Task: estimate the the RPA on a reaction (on r²SCAN's orbitals, with some energies from r²SCAN) result for Fe2(P2O7)Cl2 in C2, monoclinic (reaction: cathode_Li) (remark: from its rivals).
Answer: mean voltage with Li down to 1.5 V by the RPA 2.85 V

Q: What does the RPA on a reaction (on r²SCAN's orbitals, with some energies from r²SCAN) give for PbScF7 in P-1, triclinic (reaction: cathode_Li) (remark: from its rivals)?
A: The mean voltage with Li down to 1.5 V by the RPA is 4.01 V.

Task: estimate the the RPA on a reaction (on r²SCAN's orbitals, with some energies from r²SCAN+U) result for nickel tellurite in Pnma, orthorhombic (remark: from its rivals).
Answer: mean voltage with Li down to 1.5 V by the RPA 2.04 V